Computed values

## MnFe₃Al₂ (Cmmm), 8 GPa
DFT-PBEsol results
lattice constant a: 3.944 Å
lattice constant b: 11.77 Å
lattice constant c: 2.753 Å
density: 7.181 g/cm³
mean distance to the nearest neighbour: 2.370 Å

## ScTi₂InN (P4/mmm)
DFT-PBEsol results
bulk modulus: 147 GPa

## ScSb₂ (P4/nmm)
DFT-r2SCAN results
energy of formation: -0.6 eV/atom

## Fe₂Co₅Ni (I4/mmm)
DFT-PBEsol results
energy of formation: 0.0 eV/atom